DFT results

Formula  Case  Method  Remark  Segregation energy from a substitutional site in bulk RuAl (negative if bound) (most stable site) [eV]
Mo→Al substitution (Mo in place of Al) at the Σ3 (112)[1-10] symmetric tilt GB in CsCl-structure RuAl  one solute atom per 0.87 nm²  GGA-PBEsol  not checked against measurements  -0.54